crystal & symmetry & system & functional & remark & surface energy [J/m2] & lab value \\
\hline
Al$_{3}$InAs$_{3}$Sb & R3m & (11$\bar{2}$0) surface plane, film 8.4 angstroms in thickness & r2SCAN & - & 0.64 & - \\
Pd$_{4}$P & I4$_{1}$/a & (001) surface plane, film 5.6 angstroms in thickness & mBEEF & doubtful: it includes the strain energy of another functional's geometry & 1.33 & - \\
GaCuLaCa & F$\bar{4}$3m & (110) surface plane, film 7.7 angstroms in thickness & r²SCAN+SOC & - & 0.85 & - \\
Rh$_{5}$Fe$_{4}$Mg & P4/mmm & (110) surface plane, film 8.4 angstroms in thickness & PBEsol & - & 2.15 & - \\
FeRu$_{2}$V$_{5}$ & I4/mmm & (100) surface plane, film 4.1 angstroms in thickness & HISS & doubtful: it includes the strain energy of another functional's geometry & 3.20 & - \\
BiLaO$_{4}$ & C2/c & (001) surface plane, film 10.3 angstroms in thickness & BLYP & doubtful: it includes the strain energy of another functional's geometry & 0.71 & - \\
TiGeO4 & C2/m & (110) surface, 3.5 Å film & HISS & doubtful: it includes the strain energy of another functional's geometry & 0.62 & - \\
AgPt$_{2}$Mg$_{6}$ & P$\bar{3}$m1 & (10$\bar{1}$1) surface plane, film 14.4 angstroms in thickness & r2SCAN & - & 0.90 & - \\
Ga$_{2}$CoTi & Cmcm & (001) surface plane, film 12.3 angstroms in thickness & LDA & doubtful: it includes the strain energy of another functional's geometry & 2.21 & - \\
Cr & Im-3m & (311) surface, 11.5 Å film & LDA & doubtful: it includes the strain energy of another functional's geometry & 4.03 & Cr (Im-3m): mean surface energy = 2.3 J/m² (at the melting point) \\
Ni$_{2}$Co$_{5}$ & C2/m & (001) surface plane, film 10.8 angstroms in thickness & vdW-DF2 & doubtful: it includes the strain energy of another functional's geometry & 1.94 & - \\
Al$_{2}$SiSe & I$\bar{4}$2d & (110) surface plane, film 8.0 angstroms in thickness & PBEsol & - & 0.74 & - \\
Al$_{7}$In$_{6}$ & R$\bar{3}$m & (10$\bar{1}$1) surface plane, film 14.3 angstroms in thickness & r2SCAN & - & 0.62 & - \\
AuCaAs & P$\bar{6}$m2 & (11$\bar{2}$0) surface plane, film 10.8 angstroms in thickness & MACE-MPA-0 (machine-learned potential) & - & 0.80 & - \\
CoYSi & P4/nmm & (100) surface plane, film 3.9 angstroms in thickness & PET-OMat-S (machine-learned potential) & - & 1.51 & - \\
AlZn$_{3}$Ca & I4mm & (100) surface plane, film 8.3 angstroms in thickness & r2SCAN & - & 1.03 & - \\
CoFe$_{4}$Zr$_{5}$ & P4/mmm & (110) surface plane, film 8.9 angstroms in thickness & r2SCAN & doubtful & 1.88 & - \\
Mo$_{4}$Ta$_{5}$ & I4/mmm & (100) surface plane, film 9.6 angstroms in thickness & PBEsol & - & 3.73 & - \\
Pd$_{2}$LaMg & R$\bar{3}$m & (11$\bar{2}$0) surface plane, film 9.0 angstroms in thickness & HSE06 & doubtful: it includes the strain energy of another functional's geometry & 1.08 & - \\
Ag$_{3}$Pd$_{2}$Mg$_{3}$ & P$\bar{6}$2m & (10$\bar{1}$0) surface plane, film 6.3 angstroms in thickness & PET-OMat-S (machine-learned potential) & - & 1.10 & - \\
BaSbAs & P3m1 & (11$\bar{2}$0) surface plane, film 9.6 angstroms in thickness & LDA & doubtful: it includes the strain energy of another functional's geometry & 0.49 & - \\
Cu2LiKCl4 & #23 & (100) surface, 12.7 Å thin film & SevenNet-l3i5+D3(BJ) (machine-learned potential) & - & 0.49 & - \\
Ba2SrMg & P4mm & (110) surface, 6.0 Å film & BEEF-vdW & doubtful: it includes the strain energy of another functional's geometry & 0.36 & - \\
NiFeSe$_{4}$ & P2$_{1}$/c & (010) surface plane, film 11.6 angstroms in thickness & PBEsol & - & 0.60 & - \\